r2SCANh run on Be7ZnSn8As16 in I-4 finished: magnetic moment per atom = 0.0 μB/atom
r2SCAN run on hexagonal Eu2ZnSn3 in P63/mmc (remark: the magnetic order is undecided) finished: magnetic moment per atom = 0.0 μB/atom
r2SCANh run on monoclinic Rb16Li7CuAl8H48 in C2/m finished: magnetic moment per atom = 0.0 μB/atom
HSE06+D3 run on CuPN2 in I-42d finished: magnetic moment per atom = 0.0 μB/atom
r2SCAN+rVV10 run on AlB2-type NbB2 finished: magnetic moment per atom = 0.0 μB/atom
r2SCAN run on tetragonal Pd4Au in I4/m finished: magnetic moment per atom = 0.3 μB/atom
HSE06 run on monoclinic Sr3ZnV12O32 in Cm (remark: the magnetic order is undecided) finished: magnetic moment per atom = 0.1 μB/atom
r2SCAN+rVV10 run on orthorhombic Na2W2O7 in Cmc21 finished: magnetic moment per atom = 0.0 μB/atom